{"compound": "LaSbF₈", "space_group": "P2₁/m", "method": "r2SCAN shifted to the HSE06 gap", "threshold energy for direct absorption of 1 per micrometer [eV]": 6.81, "calculated absorption threshold measured from the band-gap energy [eV]": 0.38, "threshold energy for direct absorption of 10 per micrometer [eV]": 8.47, "direct optical absorption coefficient α at λ = 589 nm [per μm]": 0.00, "maximum theoretical PV efficiency for a 0.5-micrometer-thick absorber (direct absorption only) [%]": 0.0}
{"compound": "C₆H₆BrClKNO₃S", "space_group": "P2₁/c", "method": "r2SCAN+rVV10 shifted to the HSE06 gap", "threshold energy for direct absorption of 1 per micrometer [eV]": 4.32, "calculated absorption threshold measured from the band-gap energy [eV]": 0.13, "threshold energy for direct absorption of 10 per micrometer [eV]": 4.90, "direct optical absorption coefficient α at λ = 589 nm [per μm]": 0.00, "maximum theoretical PV efficiency for a 0.5-micrometer-thick absorber (direct absorption only) [%]": 0.0}